Calculated properties

crystal & case & functional & remark & result \\
\hline
clean tungsten (110) surface & ordered monolayer of the thiol C18H38S (R-SH → RS* + ½ H2, R = octadecyl), packing density 4.04 molecules/nm², 2 per supercell & rev-vdW-DF2 & - & tail gauche bond count 0 per cell; average number of bonds to the surface 3 per molecule; average length of the bonds between the molecule's sulfur and surface tungsten 2.45 Å \\
clean aluminum (111) surface & ordered monolayer of the phosphonic acid C12H27O3P (R-PO(OH)2 → RPO3* + H2, R = dodecyl), packing density 4.84 molecules/nm², 1 per supercell & rev-vdW-DF2 & the molecules pull a cation off the surface, and may etch it & tail gauche bond count 0 per cell; average number of bonds to the surface 3 per molecule; average length of the bonds between the molecule's oxygen and surface aluminum 1.80 Å \\